Formula & Space group & System & Functional & Remark & Total magnetic moment per atom [Bohr magnetons per atom] & experiment \\
\hline
FeCo5Zn2 & I4/mmm & (100) facet, 5.9 Å film & r2SCAN & - & 1.36 & - \\
CoNiB & Fdd2 & (010) facet, 4.6 Å film & HSEsol & - & 0.54 & - \\
Mg4VO5 & I4/m & (001) facet, 6.4 Å film & N12-SX & not the ground state & 0.30 & - \\
Ag2RhAu & Cmmm & - & PBEsol & - & 0.12 & - \\
Mn5ZnGa4 & P4/mmm & - & HSE06 & - & 1.85 & - \\
Ti3Co2Al & P4/mmm & - & r2SCAN & - & 0.28 & - \\
CsReCl6 & R-3 & (11-20) facet, 9.3 Å film & HSE12s & - & 0.25 & - \\
ErSeO3Cl & Pnma & (010) facet, 6.9 Å film & HSEsol & - & 0.50 & - \\
Nb7Fe6 μ phase & - & (10-11) facet, 8.4 Å film & PBEsol & - & 0.56 & - \\
CrAsTe & Pca21 & - & HSE12 & - & 1.00 & - \\
Ta3Mo2Fe & P4/mmm & - & r2SCAN & - & 0.16 & - \\
TaFe & Pm-3m & (110) facet, 10.7 Å film & LDA & - & 0.15 & - \\
Ba2VO4 & I4/mmm & (001) facet, 19.9 Å film & r2SCAN & - & 0.14 & - \\
KCoCl3 & - & (10-10) film, about 12 Å thick (on the ordered crystal's own axes) & HSE06 & - & 0.60 & - \\
SrMnIrP2 & I-4m2 & (100) surface, 3.9 Å film & r2SCAN & - & 0.79 & - \\
CsCuF3 & P4/mbm & (100) surface, 9.7 Å film & EV93 & - & 0.10 & - \\
Co2PdNi3 & C2/m & - & r2SCAN+rVV10 & - & 1.06 & - \\
Li3UO4 & I4/mmm & (100) facet, 8.9 Å film & r2SCAN & - & 0.12 & - \\
MoRu4Co & P-6m2 & (11-20) facet, 8.1 Å film & vdW-DF2 & - & 0.34 & - \\
NpCu2Ge2 & I4/mmm & (100) facet, 8.0 Å film & PBEsol & doubtful & 0.86 & - \\
Ir2NiO6 & P4_2/mnm & (100) facet, 6.6 Å film & HSE06 & doubtful & 0.23 & - \\
Fe5Co3PdNi & P4mm & - & HSE06 & - & 2.24 & - \\
ZrMnPt2 & I4/mmm & (100) facet, 10.0 Å film & LDA & - & 0.96 & - \\
NdP5 & P2_1/m & (001) facet, 10.4 Å film & PBEsol & - & 0.51 & - \\
NiSeO3 & Pnma & - & LDA & not the ground state & 0.40 & - \\
Ga7FeN & I4mm & - & r2SCAN & - & 0.34 & - \\
CrPd2O6 & C2/m & sheet, 1 layer & HISS & - & 0.22 & - \\
Co4Cu3 & R-3m & (11-20) surface, 4.9 Å film & PBEsol & - & 0.99 & - \\
CuZn2P2O8 & P-1 & (001) facet, 12.3 Å film & BEEF-vdW & - & 0.08 & - \\
Mn3Ge & Pm-3m & - & WC & - & 1.28 & Mn3Ge (D0_22, I4/mmm): saturation moment per atom = 0.23 μB (298 K, composition Mn3.4Ge) \\
Pb2RuBiO6 & - & (001) film, about 8 Å thick (on the ordered crystal's own axes), with Sr for the outermost Pb & r2SCAN & - & 0.30 & - \\
Fe2Co & P-6m2 & (11-20) facet, 3.6 Å film & r2SCAN & - & 2.67 & - \\